DFT results

## Rh in Fm-3m, no. 225, free-standing (111) nanofilm (thickness 1.76 nm), 8 atomic layers, with 8 F atoms/nm² adsorbed in an ordered layer on the top face, 300 K, current along [1-21]
r²SCAN results
remark: not checked against measurements
ballistic-limit G/W: 36.9 G₀/nm
area-specific ballistic conductance G_bal/A: 1.63 ×10¹⁵ S/m²
ballistic conductance per area normalized to the bulk value: 0.706
conductivity relative to bulk at the same constant relaxation time: 0.511

## Ir in Fm-3m, no. 225, free-standing (111) nanofilm (thickness 3.11 nm), 14 atomic layers, with 7.8 O atoms/nm² adsorbed in an ordered layer on the top face, 300 K, current along [10-1]
RPBE on rescaled r²SCAN geometries results
remark: not checked against measurements
ballistic-limit G/W: 57.3 G₀/nm
area-specific ballistic conductance G_bal/A: 1.41 ×10¹⁵ S/m²
ballistic conductance per area normalized to the bulk value: 0.709
conductivity relative to bulk at the same constant relaxation time: 0.521
ballistic conductance relative to the clean film along the same crystal direction: 0.821

## Ag in Fm-3m, no. 225, free-standing (111) nanofilm (thickness 4.98 nm), 21 atomic layers, 300 K, current along [1-21]
r²SCAN results
remark: not checked against measurements
ballistic-limit G/W: 53.9 G₀/nm
area-specific ballistic conductance G_bal/A: 0.840 ×10¹⁵ S/m²
ballistic conductance per area normalized to the bulk value: 0.968
conductivity relative to bulk at the same constant relaxation time: 0.945

## Mo in Im-3m, free-standing 1.1 nm thick (100) film, 7 atomic layers, with 10.1 Cl atoms/nm² adsorbed in an ordered layer on the top face, 300 K, current along [011]
RPBE on rescaled r²SCAN geometries results
remark: not checked against measurements; the adsorbed atoms are so close that they probably repel and overlap
ballistic-limit G/W: 11.7 G₀/nm
area-specific ballistic conductance G_bal/A: 0.820 ×10¹⁵ S/m²
ballistic conductance per area normalized to the bulk value: 0.702
conductivity relative to bulk at the same constant relaxation time: 0.334